Calculated properties

Calculations on the Y self-interstitial in Al2Y (Fd-3m) with RPBE + transition-state theory with r2SCAN vibrations (remark: the same calculation in r2SCAN missed its lab check on diffusion in compounds; its lowest form is Y on Al's site plus Al interstitial; a lower path may exist) yield a log10 of the defect's own diffusion coefficient in cm²/s at 300 °C of -16.6.
Calculations on amorphous-phase Rh80N20 (liquid-quenched) with r2SCAN on PBEsol geometries (remark: some light atoms bonded to each other; a learned potential made the glass) yield a density of states at the Fermi level of 1.1 states/(eV atom).